hydroxylated monoclinic HfO2(-111), with 2.3 terminal OH and 2.3 bridging OH per nm², adsorbed product of the step O-HfBr3* + H2O → O-HfBr2(OH)* + HBr (earlier: HfBr4 binds at O-H and loses Br as HBr), coverage 0.76 per nm² / r2SCAN on r2SCAN+rVV10 geometries (remark: the product may have lower forms) / shift of the vacuum level by the adsorbate (relative to the adsorbate-free surface): 0.61 eV